DFT results

r2SCAN with HSE06 band edges run on Ba2 Nb2 O7 [Cmc21], oxygen vacancy (V_{O}), 4a site (0, 0.3, 0.21), most favorable growth conditions for the defect (remark: further charges may be stable) finished: defect formation energy at mid-gap = -1.63 eV
r2SCAN with HSE06 band edges run on Bi2 Mg1 O4 [C2/m], magnesium self-interstitial (Mg_{i}) (remark: further charges may be stable) finished: zero-phonon line for hole capture in charge state +1 = 2.70 eV, dFC (hole capture, initial charge state +1) = 0.59 eV, average phonon energy ⟨ħω⟩ for hole trapping at a defect of charge +1 = 51 meV, lower-bound Huang-Rhys factor for capture of a hole by the defect with charge +1 = 11.6, classical nonradiative hole-trapping barrier (defect charge +1 before capture) = 1.87 eV, peak emission energy Eem for hole capture at charge +1 (if radiative) = 2.11 eV
r2SCAN+rVV10 run on Cs2SiAs2 [Ibam], (010) surface, ending in Cs over As finished: out-of-plane displacement of outer cesium atoms (positive away from the slab centre) = 0.05 Å
r2SCAN+rVV10 run on Ba3SiF [C2/m] finished: net magnetization = 0.060 T, spin polarisation at the Fermi level = 73 %